DFT results

Crystal	Space group	Case	Functional	Result
AlGa2As3	P3m1	(11-20) surface, 4.0 Å film	HSE06@PBE	theoretical band gap 2.40 eV
GeSi$_3$C	P1	carbon-site boron (next to 3 Ge and 1 Si), 1 out of 6	PBEsol	density of states within about 0.4 eV of the Fermi level 0.093 states/eV per atom